Computed values

O DB (two Al backbonds) + H near the a-Al2O3/ML-MoS2 interface, in the amorphous Al2O3, 1.7 Å away from interface 1
functional: r2SCAN+rVV10
remark: one site in one model; shallow levels aren't counted; a lower structure may be missing
stable charge across the gap of monolayer MoS2: 0.00 e